Formula	Space group	Case	Theory	Remark	Substitution energy [eV]
monoclinic Ag2K2SiGeO6	C2, monoclinic	Hg(Ag) (site 2 of 2), 1/6 substitution	DFT (PBEsol)	-	0.83
Hf2VTiSi4	Pm	Sc substituting for V, 1 in 4	DFT (r2SCAN)	doubtful: it includes the strain energy of another functional's geometry	-1.09
TaNbO5	Pm	Zr substituting for Nb, 1 in 4	DFT (PBE)	-	-0.17
monoclinic Al4GaYN6	Cm, monoclinic	Si(Al) (site 2 of 4), 1/8 substitution	PET-MAD-S 1.6 (machine-learned potential)	-	1.16